r2SCAN meta-GGA predicts that an O atom (bonded to 2 In and 1 Ga; 3.07 Å from the defect) at interstitial H (charge +1; as a hydroxyl; nearest metals In at 2.5 Å, In at 2.7 Å, In at 2.7 Å, Zn at 2.7 Å and Ga at 2.7 Å) in amorphous InGaZnO4 (cooled at 3 K/ps) (remark: such values missed their lab check; a learned potential made the glass) has an oxygen-17 quadrupolar coupling C_Q of 4.83 MHz and an EFG asymmetry parameter η of 0.35. rev-vdW-DF2 with HSE06 band edges gives the point defect Cl_C in 4H-silicon carbide (P6₃mc, hexagonal) (2b site, 4 Si neighbours, mean distance 1.88 Å, μ_i = μ_i(elemental phase)) (remark: not converged with the cell's size; an unsure finite-size correction; not checked against measurements) a formation energy for E_F in the middle of the band gap of 4.70 eV and a thermodynamically stable charge state at E_F = E_VBM + E_g/2 of 3 e. DD-RSH-CAM gives the point defect Taᵢ in scandium aluminum nitride ScAl₇N₈ (Cm, monoclinic) (alloy with ordered site occupancies) a nearest-neighbor Ta-N distance (charge state +5) of 1.89 angstrom, a nearest-neighbor Ta-N distance (charge state +4) of 1.98 angstrom, a nearest-neighbor Ta-N distance (charge state +3) of 2.08 angstrom, a nearest-neighbor Ta-N distance (charge state +2) of 2.19 angstrom, a nearest-neighbor Ta-N distance (charge state +1) of 2.18 angstrom and a nearest-neighbor Ta-N distance (charge state 0) of 2.26 angstrom. HSE06 hybrid DFT predicts that interstitial oxygen in amorphous indium zinc oxide (In:Zn = 5:1) (electron chemical potential at the CBM, ½O₂ as the reservoir) (remark: a learned potential made the glass; not checked against measurements, and a related check on crystals missed) has a std. dev. of formation energy over sites, q = 0 of 0.21 eV and a std. dev. of formation energy over sites, q = -2 of 0.29 eV.